Simulation summary

With GGA-PBE, we obtain for the neutral Ge_Si defect (site 1 of 2) in Ge2Si in P3m1, trigonal (24-atom supercell, Ge-rich conditions) (remark: doubtful) a formation energy of 0.0 eV.
Calculations on HfPtS4 in P2/m, monoclinic with PBE+D3(BJ) yield a mean spacing of the layers of 5.618 Å.
Calculations on the neutral V_Se defect (site 4 of 4) in TaW3Se8 in Pmm2, orthorhombic (24 atoms/cell) with PBE+D3(BJ) (remark: doubtful) yield a density of states within about 0.4 eV of the Fermi level of 0.310 states/eV per atom.
With HSE06@PBE, we obtain for a neutral Se interstitial in MgZn5Se3Te3 in P3m1 (36-atom cell) a calculated widest gap near the Fermi level of 1.379 eV and a calculated gap between filled and empty levels of 1.379 eV.